Simulation summary

- Ba$_3$Ga$_5$ in P6$_3$/mmc, hexagonal, Y at the Ba position (18-fold site), 1/12 substitution: PBEsol D(E) averaged from about 0.4 eV below to about 0.4 eV above E$_F$ 0.455 states/eV per atom
- W3Si5C8 in Cm, Ga substituting for Si (site 5 of 5), 1 in 10: r2SCAN D(E) averaged from about 0.4 eV below to about 0.4 eV above E$_F$ 0.183 states/eV per atom
- TaSn3SSe7 in Pm, Bi substituting for Se (site 7 of 7), 7.14% Bi: HSE06+D3(BJ) D(E) averaged from about 0.4 eV below to about 0.4 eV above E$_F$ 0.152 states/eV per atom
- Ni$_3$InN in Pm-3m, cubic, Sc at the In position, 1/8 substitution: r2SCAN+SOC D(E) averaged from about 0.4 eV below to about 0.4 eV above E$_F$ 0.417 states/eV per atom
- Pd$_2$Ge in P31m, trigonal, Bi at the Ge position (site 1 of 2), 1/9 substitution: TM D(E) averaged from about 0.4 eV below to about 0.4 eV above E$_F$ 0.220 states/eV per atom
- Ti$_6$PtSn in Pm-3, cubic, Zn at the Pt position, 1/4 substitution: rev-vdW-DF2 D(E) averaged from about 0.4 eV below to about 0.4 eV above E$_F$ 1.169 states/eV per atom
- Sc$_4$ZrPd$_5$ in P4/mmm, tetragonal, Mg at the Sc position (site 2 of 2), Mg doping level: 25%: WC+SOC D(E) averaged from about 0.4 eV below to about 0.4 eV above E$_F$ 0.704 states/eV per atom
- MgZrPt$_2$ in Cmcm, orthorhombic: BEEF-vdW D(E) averaged from about 0.4 eV below to about 0.4 eV above E$_F$ 0.564 states/eV per atom
- SrLa$_3$MgIn$_3$ in R3m, rhombohedral: HSE06 D(E) averaged from about 0.4 eV below to about 0.4 eV above E$_F$ 0.521 states/eV per atom
- GdNiGa4 in P21/m, Hf substituting for Gd, 1 in 4: HSE06 D(E) averaged from about 0.4 eV below to about 0.4 eV above E$_F$ 0.244 states/eV per atom, spin polarization near E$_F$ 0.69 %, total spin magnetic moment of the cell 21.28 Bohr magnetons, largest local spin magnetic moment μ$_{spin}$ 7.106 Bohr magnetons
- Pd9AgSn2 in P4/mmm, Cu substituting for Pd (site 2 of 4), 1 in 18: optB88-vdW D(E) averaged from about 0.4 eV below to about 0.4 eV above E$_F$ 0.667 states/eV per atom
- Ge$_{10}$SiC in Cm, monoclinic: GFN1-xTB (tight binding) D(E) averaged from about 0.4 eV below to about 0.4 eV above E$_F$ 0.107 states/eV per atom